Calculated properties

formula  symmetry  system  method  remark  result
Mg in place of one Si atom 0.6 Å below the Ni-terminated δ-Ni2Si(100) surface  -  axes b < a < c  rev-vdW-DF2  this method missed its lab check on pure metals  E$_{seg}$ (vs. equivalent site 3.5 Å deep, negative when this site is preferred) -0.08 eV
GaAs  F$\bar{4}$3m, No. 216  1/6[11$\bar{2}$](111) slip, glide-set plane neighbouring an intrinsic fault, as for twin growth  PBEsol on r2SCAN geometries  not checked against measurements  γ$_{us}$ (normal relaxation only, referenced to perfect crystal) 1321 mJ/m²; generalized stacking fault energy (GSFE) at the end of the slip path, referenced to the perfect crystal, relaxed only normal to the fault plane 44.2 mJ/m²
Al$_{0.83}$Sc$_{0.17}$N (wurtzite), La content 16.7% of cation sites  -  fully relaxed, single Al$_{32}$Sc$_{8}$La$_{8}$N$_{48}$ SQS  r2SCAN+rVV10  -  (Z*$_{11}$ + Z*$_{22}$)/2 of Al, mean, with axis 3 along c 2.64 e; Z*$_{33}$(Al), mean, with axis 3 along c 2.73 e; (Z*$_{11}$ + Z*$_{22}$)/2 of La, mean, with axis 3 along c 3.85 e; Z*$_{33}$(La), mean, with axis 3 along c 3.82 e; (Z*$_{11}$ + Z*$_{22}$)/2 of Sc, mean, with axis 3 along c 3.19 e; Z*$_{33}$(Sc), mean, with axis 3 along c 3.35 e
(101)-oriented alpha-cristobalite SiO$_{2}$ with 4.9 Q3 Si-OH surface sites per nm²  -  band of the antisymmetric Hf-O stretch of OH bonded to Hf (one mode per cell) at the reacting site before the step Hf-O-H* + SiH3(NiPr2) → Hf-O-SiH3* + HNiPr2 (earlier: HfCl4 binds at O-H and loses Cl as HCl, then H2O replaces the grafted group's Cl with OH, releasing HCl (three times)), 1.6 nm² per periodic cell  r2SCAN+rVV10  -  bond length averaged over the stretching bonds 2.025 Å; bond-parallel Cartesian force constant k$_{∥}$ between the two bonded atoms 14.6 eV/Å²
a-InGaZnO (In:Ga:Zn = 3:1:2)  -  In atom (bonded to 5 O; 2.87 Å from the defect) at an O vacancy holding two H (charge +2; as one H on metal and a hydroxyl; the missing O was bonded to 1 In, 1 Ga and 2 Zn; nearest metals Zn at 1.7 Å, Ga at 2.0 Å, Zn at 2.1 Å, In at 3.0 Å and Ga at 3.4 Å)  r2SCAN  not checked against measurements; a learned potential made the glass; includes a lasting rearrangement of the glass; without the cell's charged background, about 0.2 eV higher per unit of positive charge; with the core hole its sign may differ  initial-state indium 1s core-electron binding energy minus its mean value in the film without defects 0.27 eV; initial-state In 1s core-level binding energy shift relative to the same atom in the defect-free structure 0.17 eV
pair of neutral B and O atoms in vacuum  -  lowest-energy state found, zero impact parameter, as a function of c.m. collision energy  scalar-relativistic PBE0  not checked against measurements  distance of closest approach r$_{0}$ at E = 1 eV 0.882 Å; distance of closest approach r$_{0}$ at E = 3 eV 0.860 Å; distance of closest approach r$_{0}$ at E = 10 eV 0.802 Å; distance of closest approach r$_{0}$ at E = 30 eV 0.702 Å; distance of closest approach r$_{0}$ at E = 100 eV 0.539 Å; distance of closest approach r$_{0}$ at E = 300 eV 0.3493 Å
Zn-doped, O-deficient tetragonal ZrO$_{2}$ (P42/nmc) with Zn on 3.12% of cation sites and compensating vacancies on 1.56% of O sites  -  epitaxially strained to the (111) plane of the polar phase at -2% biaxial strain, in its own lowest-energy orientation, single Zr$_{31}$ZnO$_{63}$ SQS  r2SCAN+rVV10  -  effective coordination of Zn atoms 3.8; average first-shell bond length of Zn 1.990 Å; effective coordination of Zr atoms 6.6; average first-shell bond length of Zr 2.146 Å; effective coordination of O atoms 3.3; average first-shell bond length of O 2.143 Å
TiN(111), with a full layer of O in the places of the next N, after adsorbing 6.5 Cl per nm²  -  reaction HCl(g) → Cl(surface) + 1/2 H2(g), 0.93 nm² slab cell  r2SCAN+rVV10  not checked against measurements; a rebuilt layer, which a real surface needn't reach  mean differential reaction energy over the range from zero to this coverage -0.75 eV
one Pt atom on a free-standing 1H-MoS$_{2}$ monolayer with a top-bottom S vacancy pair at the closest possible separation  -  -  rev-vdW-DF2 on r2SCAN+rVV10 geometries  not checked against measurements  E$_{b}$ for penetration through the sheet, from the landing site 2.74 eV
bare Si(100), with buckled dimers (p(2×2))  -  O atom (bonded to H and C) of intact adsorbed HCOOH, coverage 0.85 per nm²  r2SCAN ΔSCF on r2SCAN+rVV10 geometries  at best metastable, as a reacted form is lower  O 1s core-electron binding energy (CEBE) from the adsorbate-free substrate's vacuum level on a scale anchored to one measured line 537.13 eV
fully H-covered 4H-SiC(0001) with one adatom on each top Si site  -  reaction Si-H* + Ru(EtCp)2 → Si-Ru(EtCp)* + EtCpH (Ru(EtCp)2 = bis(ethylcyclopentadienyl)ruthenium), in-plane cell area 0.98 nm²  r2SCAN+rVV10  on the hexagonally stacked one of this polytype's two terraces  length of the new Ru-Si bond in the product 2.43 Å
AlH_ads → Al_ads + H_ads on the (0001) surface of ruthenium  -  -  RPBE//rev-vdW-DF2  this method puts whole depositions too far uphill  surface reaction energy ΔE, each adsorbate in its own cell -0.17 eV
solid Zn(C9H16NO2)2 (C9H16NO2 has SMILES COCCCN=C(C)C=C(C)[O-])  -  P2/c phase, molecular solid, 2 formula units in each primitive cell  rev-vdW-DF2  -  ρ 1.430 g/cm^3; unique-axis length 5.378 Å; frequency of the lowest optical mode at the Γ point 28 cm⁻¹
surface reaction CH$_{3}$C(O)O_ads → CH$_{2}$C(O)O_ads + H_ads on Ir(111) with 9.7 × 10¹⁴ cm⁻² of preadsorbed O  -  slab cell with a surface area of 1.03 nm²  rev-vdW-DF2  this method missed its lab check on clean surfaces' barriers; the layer rearranges into a higher form than its reference, and a lower one may exist; the barrier may be too high, as the path starts above the reactants' lowest state; the search may have missed a lower arrangement of the layer  activation barrier relative to the adsorbed reactant 1.96 eV; E$_{a}$ of the reverse step, with the products adsorbed apart as the reference 0.69 eV
Al$_{0.75}$Sc$_{0.25}$N (wurtzite), Ga content 16.7% of cation sites  -  (0001) film, biaxial strain ε = -2%, one quasi-random cation arrangement in an Al$_{28}$Sc$_{12}$Ga$_{8}$N$_{48}$ cell  LDA  the same calculation in r2SCAN+rVV10 missed its lab check  square of the thickness-mode electromechanical coupling factor k$_{t}$ 7.6 %
gaseous ZnEt(NH2)  -  name: amido(ethyl)zinc  ωB97M-V//ωB97X-D3(BJ)  -  cation energy change on optimisation from the neutral molecule's geometry -0.28 eV
unsupported (111) nanosheet of 5 cation layers taken from the cubic P$\bar{4}$3m polymorph of ZrO$_{2}$  -  at +3% biaxial strain, bare, held to its symmetry  LDA on r2SCAN+rVV10 geometries  not checked against measurements  ΔE$_{bulk}$ of the parent crystal at the same strain vs. the strain-free m-phase (P21/c) 149.1 meV per cation
polar orthorhombic (Pca21) HfO2 with Mg on 3.12% of the cation sites and compensating vacancies on 1.56% of the O sites  -  clamped to the polar phase's (111) plane at +1% biaxial strain, in its own lowest orientation, one quasi-random Hf31MgO63 cell  HSE06 on r2SCAN+rVV10 geometries  not checked against measurements  calculated band gap E$_{g}$ (counting any defect levels) 5.4 eV
ScCu$_{2}$  I4/mmm, No. 139  -  RPBE  not checked against measurements  Fermi surface area (both spin channels included) 21.6 Å⁻²; mean Fermi velocity v$_{F}$ 5.83 ×10⁵ m/s; density of states at the Fermi level 0.414 states/(eV atom)
GdAlO$_{3}$ in the ilmenite (FeTiO3-type) structure  -  cell relaxed at zero pressure  LDA  not checked against measurements; the ilmenite-type cell's phonons weren't tested  relative energy (perovskite = 0) 1156.4 meV per formula unit
vacancy-compensated Mg-doped Pca2₁ ZrO$_{2}$, Mg on 3.12% of cation sites and vacancies on 1.56% of O sites  -  (111)-oriented film, ε = -1% (biaxial), one Zr$_{31}$MgO$_{63}$ special quasirandom structure, monodomain, x1 along the long cell axis, x3 along P referenced to fluorite  r2SCAN+rVV10  not checked against measurements  stiffness matrix element C11 382 GPa; stiffness matrix element C22 383 GPa; stiffness matrix element C33 374 GPa; stiffness matrix element C23 128 GPa; stiffness matrix element C13 119 GPa; stiffness matrix element C12 153 GPa
formation of iPr-amd* and SiI$_{3}$* from SiI$_{3}$N(C(CH$_{3}$)(NCH(CH$_{3}$)$_{2}$))(CH(CH$_{3}$)$_{2}$)* on the NiSi$_{2}$(111) surface terminated by Si atoms  -  iPr-amd: N,N'-diisopropylacetamidinate  RPBE//rev-vdW-DF2  not checked against measurements; a lower, chelated state may have been missed  surface reaction energy ΔE, each adsorbate in its own cell -1.08 eV
HfO2 on GaAs(110)  -  Hf atom (bonded to 6 O at 2.03 to 2.13 Å; 4.1 Å into the amorphous HfO2 from the interface) in a stack  HSE06  one small model of the interface  IAO partial charge on Hf in the ground state 1.48 e
MoSi$_{2}$  I4/mmm, No. 139  C11b structure, (110)[1$\bar{1}$1] shear at a constant hydrostatic pressure of 4 GPa, other stress components relaxed, stress and strain relative to the hydrostatic state  r2SCAN  -  τ$_{true}$(γ = 21%) 31.6 GPa; τ$_{true}$(γ = 24.5%) 32.8 GPa; τ$_{true}$(γ = 28%) 32.5 GPa; τ$_{true}$(γ = 31.5%) 30.2 GPa
wurtzite AlN with compensating vacancies on 2.08% of the cation sites and compensating vacancies on 2.08% of the N sites  -  stress-free, Al47N47 cell, single domain  PBEsol  -  stiffness matrix element C11 343 GPa; stiffness matrix element C12 130 GPa; stiffness matrix element C13 101 GPa; stiffness matrix element C33 313 GPa; stiffness matrix element C44 102 GPa
amorphous Si$_{3}$N$_{4}$ film surface with NH$_{2}$ and NH site densities of 4.3 and 4.3 nm⁻², respectively  -  reaction N-H* + Hf(OiPr)4 → N-Hf(OiPr)3* + iPrOH (Hf(OiPr)4 = tetraisopropoxohafnium) at a full inhibitor layer of acetic acid (bound by AcOH + NH2* → C2H3O2* + NH3; 4.3 per nm²), less one molecule per cell,, 1.16 nm² slab cell, gas phase at 10 Pa  transition-state theory on ωB97M-V//r2SCAN+rVV10  not checked against measurements; its edge-sharing tetrahedra may be unusually reactive; one patch of a glass that a learned potential made; the slab has a lower form; with estimated vibrations  log10 of the reverse rate constant in s⁻¹ at 250 °C 8.3; log10 of the fraction of impinging molecules that react at 250 °C -5.9
gas-phase reaction Nb(NtBu)(OH)3 → Nb(NtBu)(OH)2 + OH  -  -  ωB97M-V//PBE0-D3(BJ)  not checked against measurements  BDE_298 488.8 kJ mol⁻¹; ΔG$_{rxn}$ at 298 K and 1 bar 435 kJ mol⁻¹; ΔG$_{rxn}$ at 500 K and 1 bar 399 kJ mol⁻¹; ΔG$_{rxn}$ at 700 K and 1 bar 364 kJ mol⁻¹
gas-phase dissociation Mo(NMe2)⁻ → Mo + NMe2⁻  -  -  ωB97M-V//ωB97X-D3(BJ)  not checked against measurements  reaction energy for dissociation at 0 K 2.37 eV
GaN(10$\bar{1}$0) with coadsorbed NH$_{2}$ (one on each surface Ga) and H (one on each surface N)  -  etch step *NH + HCl(g) → Cl (on 1 Ga) + *NH-H (HCl splitting its H-Cl bond), A$_{cell}$ = 0.99 nm²  HSE06-D3(BJ)//r2SCAN+rVV10  the saddle covers only a later part of the step  calculated E$_{gap}$ (thin slab, incl. surface states, TS) 3.58 eV
organosilicate glass (SiCOH) with CH3/Si = 2/3 (Si$_{27}$C$_{18}$O$_{45}$H$_{54}$ model)  -  one triplet O2 molecule  r2SCAN+rVV10  not checked against measurements; the glass is a bond-switching model; the search can miss sites where the gas takes an electron or reacts; in some cells what the saddle joins is unconfirmed, or the top is approximate, as no saddle converged, or the gas only turns or shifts at the saddle  gas permeation barrier, taken as the maximum insertion energy along the easiest path through the glass with respect to the free gas (median of 5 supercells) 0.07 eV; ZPVE-corrected permeation energy barrier (top of the easiest percolation path through the glass, free gas taken as zero, median over 5 cells) 0.10 eV; median E$_{a}$ for diffusion (highest transition state on the easiest route through the glass vs. the most stable site, n = 5 cells) 0.35 eV; diffusion activation barrier E$_{D}$ with zero-point vibrational energy (deepest well to the highest point on the easiest path through the amorphous matrix, median for 5 cells) 0.35 eV
a free-standing (101) film of 8 cation layers cut from polar orthorhombic (Pca21) HfO2  -  polar axis c, at -3% biaxial strain, with 1 × (OH⁻ added on the positive face and H⁺ added on the negative face) per 34 Å² cell  r2SCAN on r2SCAN+rVV10 geometries  not checked against measurements  E$_{surf}$ (mean of both faces, relative to the equally strained crystal and free H2O at 0 K) 1.2 J/m2; energy relative to the bulk monoclinic (P21/c) phase without strain and free H2O at 0 K 481.2 meV per cation; ΔE$_{bulk}$ of the parent crystal at the same strain vs. the strain-free m-phase (P21/c) 157.5 meV per cation
RhSi  P2$_{1}$3, No. 198  random substitution of rhodium by silicon, Rh-site fraction 12%, overall site fraction 6.2/100  PBEsol  the lattice partly rebuilt itself on relaxing; a cell changed shape, which a film might not allow; not fully relaxed  density of states at the Fermi level 0.32 states/(eV atom)